First-principles data

We ran r²SCAN on a-SiO2/(Ho,B)Ox/a-HfO2 (Ho:B = 75:25 in the interlayer) (remark: a learned potential made the glass) and found that its added thickness is 2.37 angstrom and its formation energy E_f per cation (crystalline oxide reference) is -0.053 eV.

When a-SiO2/(Ta,Y)Ox/a-HfO2 (Ta:Y = 50:50 in the interlayer) is calculated with r²SCAN (remark: a learned potential made the glass), the added thickness is 2.94 angstrom and the formation energy E_f per cation (crystalline oxide reference) is -0.049 eV.